At the HSE06 on r2SCAN geometries level, an O atom (neighbours Ga at 1.81 Å (which has 3 O), Zn at 1.96 Å (4 O), In at 2.19 Å (6 O); 3.05 Å from the defect) at an O vacancy (charge +1; the missing O was bonded to 2 Ga and 1 Zn; nearest metals Ga at 1.8 Å, Zn at 2.0 Å, Ga at 2.6 Å, Ga at 3.0 Å and Zn at 3.5 Å) in amorphous InGaZnO4 quenched at 3 K/ps (remark: not checked against measurements; a learned potential made the glass; this form is never the stable one in HSE06) shows an A_iso(¹⁷O) of -55.7 MHz, a ¹⁷O hyperfine principal value (smallest in magnitude) of -42.1 MHz, an intermediate-magnitude ¹⁷O A-tensor principal component of -42.7 MHz and a ¹⁷O hyperfine coupling Azz (largest-magnitude principal value) of -82.4 MHz.
At the LAK on r2SCAN geometries level, an O atom (neighbours Ga at 1.85 Å (which has 4 O), Ga at 2.01 Å (5 O), In at 2.15 Å (6 O); 2.48 Å from the defect) at an O vacancy holding one H (charge 0; as H on metal; the missing O was bonded to 1 In and 2 Ga; nearest metals In at 1.8 Å, Ga at 1.9 Å, Ga at 2.4 Å, Zn at 2.8 Å and In at 3.0 Å) in amorphous In-Ga-Zn-O (In:Ga:Zn = 2:3:1) (remark: not checked against measurements; a learned potential made the glass; this form is never the stable one in HSE06) shows an A_iso(¹⁷O) of -24.6 MHz, a ¹⁷O hyperfine principal value (smallest in magnitude) of -17.2 MHz, an intermediate-magnitude ¹⁷O A-tensor principal component of -17.8 MHz and a ¹⁷O hyperfine coupling Azz (largest-magnitude principal value) of -38.7 MHz.